Within PET-OMat-S (machine-learned potential), Na₆SbPTe₈ in Amm2 is found to have an incompressibility of 17 GPa.